Computed values

Within DFT (PBEsol), SrNiCuSi in R3m (on the lattice of SrNiCuGa) (remark: doubtful) is found to have a Drude plasma energy ħω_p along the c axis of 1.765 eV and a c-axis resistivity–mean free path product of 62.87 10⁻¹⁶ Ω m².
Within r2SCAN+rVV10, AlNbNi$_2$ in P4/mmm, #123 (remark: doubtful) is found to have a Drude plasma energy ħω_p along the c axis of 4.975 eV.
BaGa$_2$Pd$_2$Sr in P-3m1, #164 was studied in DFT (PBEsol) (remark: doubtful), where its Drude plasma energy ħω_p along the c axis equals 2.971 eV.
Al2Y in I4/mmm was studied in DFT (PBEsol) (remark: doubtful), where its Drude plasma energy ħω_p along the c axis equals 3.874 eV and its c-axis resistivity–mean free path product equals 18.38 10⁻¹⁶ Ω m².
Within DFT (r2SCAN), Au$_2$ScTi in P4/mmm, #123 is found to have a Drude plasma energy ħω_p along the c axis of 5.613 eV, a product of resistivity and electron mean free path, averaged over directions of 10.93 10⁻¹⁶ Ω m², a basal-plane ρλ of 11.74 10⁻¹⁶ Ω m² and a c-axis resistivity–mean free path product of 9.613 10⁻¹⁶ Ω m².
Within DFT (r2SCAN), MoSn$_2$ in I4/mcm, #140 (remark: doubtful) is found to have a Drude plasma energy ħω_p along the c axis of 2.747 eV and a c-axis resistivity–mean free path product of 29.59 10⁻¹⁶ Ω m².
La2AgCuSi2 in P-6m2 was studied in DFT (PBEsol) (remark: doubtful: two programs disagree under PBEsol), where its Drude plasma energy ħω_p along the c axis equals 0.883 eV and its c-axis resistivity–mean free path product equals 158.3 10⁻¹⁶ Ω m².
Ti3HfCu2 in P4/mmm was studied in DFT (PBEsol), where its Drude plasma energy ħω_p along the c axis equals 2.778 eV, its product of resistivity and electron mean free path, averaged over directions equals 12.40 10⁻¹⁶ Ω m², its basal-plane ρλ equals 10.47 10⁻¹⁶ Ω m², its c-axis resistivity–mean free path product equals 19.66 10⁻¹⁶ Ω m², its isotropic Poisson ratio (VRH) equals 0.333 and its polycrystalline longitudinal elastic wave velocity v$_l$ equals 4.945 km/s.
Within DFT (r2SCAN), V2In in I4/mmm (+1.5% uniaxial strain along [001]) (remark: doubtful) is found to have a Drude plasma energy ħω_p along the c axis of 2.036 eV.
SrAu2Cd in R-3m (on the lattice of SrAu2In) was studied in DFT (r2SCAN) (remark: doubtful), where its Drude plasma energy ħω_p along the c axis equals 3.669 eV and its c-axis resistivity–mean free path product equals 30.19 10⁻¹⁶ Ω m².
Within DFT (PBEsol), LaPt2Al2 in I4/mmm (remark: doubtful) is found to have a Drude plasma energy ħω_p along the c axis of 4.179 eV.
Within DFT (r2SCAN), BaSi$_3$Zn in I4mm, #107 (in the BaZnAl$_3$ lattice) (remark: doubtful) is found to have a Drude plasma energy ħω_p along the c axis of 1.908 eV and a c-axis resistivity–mean free path product of 75.84 10⁻¹⁶ Ω m².
Within DFT (r2SCAN), Al$_2$BaIrRh in I-4m2, #119 (in the BaRhIrSn$_2$ lattice) (remark: doubtful) is found to have a Drude plasma energy ħω_p along the c axis of 1.702 eV and a c-axis resistivity–mean free path product of 62.38 10⁻¹⁶ Ω m².
AlPdRhZn in P4mm, #99 was studied in BEEF-vdW (remark: doubtful), where its Drude plasma energy ħω_p along the c axis equals 4.811 eV.
Ga$_2$H$_2$Sr in P-3m1, #164 was studied in DFT (PBEsol) (remark: doubtful), where its Drude plasma energy ħω_p along the c axis equals 1.556 eV and its c-axis resistivity–mean free path product equals 114.5 10⁻¹⁶ Ω m².
Hf$_2$NbZn in P4/mmm, #123 was studied in DFT (PBEsol) (remark: doubtful), where its Drude plasma energy ħω_p along the c axis equals 4.023 eV.
InNbTiZn in P4mm, #99 (in the HfTiZnIn lattice) was studied in DFT (PBEsol) (remark: doubtful), where its Drude plasma energy ħω_p along the c axis equals 1.954 eV.
AgMoPt in I4mm, #107 was studied in DFT (r2SCAN) (remark: doubtful), where its Drude plasma energy ħω_p along the c axis equals 4.611 eV.
Ir$_2$Ni in P-3m1, #164 (in the RuIr$_2$ lattice) was studied in DFT (r2SCAN), where its Drude plasma energy ħω_p along the c axis equals 6.757 eV, its product of resistivity and electron mean free path, averaged over directions equals 5.768 10⁻¹⁶ Ω m², its basal-plane ρλ equals 5.630 10⁻¹⁶ Ω m² and its c-axis resistivity–mean free path product equals 6.065 10⁻¹⁶ Ω m².
CoO$_2$Pt in R-3m, #166 was studied in DFT (PBEsol) (remark: doubtful: two programs disagree under PBEsol), where its Drude plasma energy ħω_p along the c axis equals 0.134 eV and its c-axis resistivity–mean free path product equals 20720 10⁻¹⁶ Ω m².
Within DFT (r2SCAN), CaYSb in P4/nmm (remark: doubtful) is found to have a Drude plasma energy ħω_p along the c axis of 1.484 eV and a c-axis resistivity–mean free path product of 70.80 10⁻¹⁶ Ω m².
Within DFT (PBEsol), AuLa$_2$Si$_2$Zn in P-6m2, #187 (remark: doubtful: two programs disagree under PBEsol) is found to have a Drude plasma energy ħω_p along the c axis of 1.256 eV.
GeIrSr$_2$ in R3m, #160 was studied in DFT (r2SCAN) (remark: doubtful), where its Drude plasma energy ħω_p along the c axis equals 2.172 eV and its c-axis resistivity–mean free path product equals 48.81 10⁻¹⁶ Ω m².
Au$_2$Sn$_2$Sr in I4/mmm, #139 (in the SrAu$_2$Al$_2$ lattice) was studied in DFT (PBEsol) (remark: doubtful), where its Drude plasma energy ħω_p along the c axis equals 5.200 eV.